Calculated properties

DFT-LDA gives CdPb$_3$Sn$_2$S$_6$ [Pm, monoclinic] (remark: doubtful: it includes the strain energy of another functional's geometry) an energy of mixing from Pb2SnS3 and Cd2SnS3 in the Pmmn structure of 13.68 meV/atom.